Computed values

OH-terminated amorphous SiO2 (4.1 OH nm⁻²), adsorbed product of the step O-H* + O-Sb(OEt)2* → (O)2Sb(OEt)* + EtOH (earlier: Sb(OEt)3 binds at O-H and loses OEt as EtOH), θ = 0.69 nm⁻²
functional: r²SCAN on r²SCAN+rVV10 geometries
remark: one small patch, and a learned potential made the glass; the surface is metastable, as it has a lower form; the product may have lower forms
vacuum level (VL) shift due to the adsorbate, referenced to the adsorbate-free surface: -0.07 eV